First-principles data

Compound, Symmetry, Theory, Net moment [μB/atom]
ZrCd, P4/mmm, r2SCAN, 0.00